DFT results

B3LYP run on Ti2N2O in Cmc21 finished: theoretical E_g (direct) = 3.738 eV